Simulation summary

Crystal	Space group	System	Functional	Result	lab value
TlAlCrF₇	Cmcm	-	r2SCAN+rVV10	formation energy -3.21 eV/atom	-
ordered Hf₀.₅Ti₀.₅B₂	P6/mmm	-	DFT-r2SCAN	formation energy -1.08 eV/atom	-
BaCdTe₂	Pnma	without spin polarization	r2SCAN+rVV10	formation energy -1.28 eV/atom	-
Hf₃VTe₂	C2/m	-	r2SCAN+rVV10	net magnetic moment 0.00 μB/atom	-
antimony selenoiodide	Pnma	-	an optimally tuned hybrid (PBE-based)	tuned share of exact exchange at short range 33.2 %; spread of the Wannier function that it's tuned on 2.89 Å²	-
inverse trirutile Mn₂TeO₆	P4₂/mnm	-	a test of r2SCAN+U's magnetic order (no splitting calculated)	mean altermagnetic splitting in HSE06 0.000 eV	-
NaTiAs	P4/nmm	-	DFT-r2SCAN	largest atomic moment 1.11 μB; magnetisation 0.00 T; size of the spin polarisation at Fermi level 0.0 %; lead of parallel spins over the best other order -9 meV per magnetic atom	-
Sc₂Rh₅SiB₂	P4/mbm	-	DFT-r2SCAN	density 8.44 g/cm³; energy above competing phases -71 meV/atom; cohesive energy 6.20 eV/atom; states at Fermi level 0.20 per eV per atom	-
Hg₃Te₂I₂	I2₁3	-	DFT-HSE06	calculated band gap 2.49 eV	Hg3Te2I2 (C2/c): band gap = 1.93 eV
CuFeO(PO₄)	C2/c	-	DFT-r2SCAN	largest atomic moment 3.90 μB; magnetisation 0.00 T; lead of parallel spins over the best other order -84.3 meV per magnetic atom	-
tricobalt phosphide	I4̄	-	DFT-PBE	volume 10.8 Å³/atom	-
Cs2VF5	P4/mmm	-	r2SCAN+U	lead of parallel spins with both orders on one structure -10.0 meV per magnetic atom; change of the lead of parallel spins for each 1% more volume 0.15 meV per magnetic atom; size of the moments with parallel spins over that in the opposed order 1.00; excess volume of parallel spins over the opposed order 0.06 %; size of the change in the lead of parallel spins for 1% more volume 0.15 meV per magnetic atom; size of the change of volume that would bring the two orders level 68.3 %	-